At the r2SCAN+rVV10, with faces that a learned potential relaxed and DFT didn't level, CsIn2Te4 (C2/m, #12) shows a nanoparticle formation energy ΔEf at a size of 5 nm, using slab models relaxed only with a machine-learned interatomic potential of -0.548 eV/atom.

According to r2SCAN+rVV10, YMgSiO4F (C2/c, #15) has a crystal density of 4.20 g/cc, a decomposition energy (negative if stable) of -2 meV atom⁻¹ and a cohesive energy of 6.48 eV/atom.

At the r²SCAN level, the (001) surface of CuScTi9O20 (C2/m) (on: cation) shows a CO adsorption energy at a metal or metalloid cation site of -0.37 eV, a H2O adsorption energy at a metal or metalloid cation site of -0.87 eV and an E_ads(CO) − E_ads(H2O) on a metal or metalloid ion of 0.50 eV.

According to r²SCAN, NdNiSi2 (Cmcm, #63) has an E_f of -0.9 eV/atom.

At the HSE level, PdTiF6 (R-3, #148) shows a calculated band gap of 4.1 eV.

According to r2SCAN+U+rVV10, iron(II) nitrate (Fe(NO3)2) (P2_1/c, #14) has a G-modulus of 20 GPa and a Young's modulus E of 51 GPa.

According to r²SCAN, hexagonal ZrO (P-62m) has an E_f of -2.9 eV/atom.

According to r²SCAN, LiTiAs (P6_3/mmc, #194) has a highest magnetic moment on any atom of 1.08 Bohr magnetons, a saturation magnetic polarisation Js of 0.37 T, an absolute DOS spin polarization at EF of 52 % and a ferromagnetic stabilization energy relative to the lowest competing magnetic order of 12 meV per magnetic atom.

At the r²SCAN level, FeNi15Cu4 (P4/n, #85) shows a crystal density of 9.18 g/cc, a decomposition energy (negative if stable) of 46 meV atom⁻¹, a cohesive energy of 4.48 eV/atom and a density of states at the Fermi level of 0.95 per eV per atom.

According to r2SCAN+rVV10, Nb5Bi2Te2 (Pmna) has a calculated band gap of 0.0 eV.

According to r²SCAN, the (001) surface of WCoB (Pnma) (no spin) has a surface energy per unit area of 3.8 J/m2.

According to derived from HSE06, and from the study of doping limits (r2SCAN, against HSE06's band edges), NaCdInI2Br2 (Pnma) has a doping-limit window width of 0.67 eV.